First-principles data

ordered WReS<sub>3.5</sub>Se<sub>0.5</sub> [P3m1, #156] by DFT (r2SCAN) -> DOS within ~0.4 eV of E<sub>F</sub> 0.464 states/eV per atom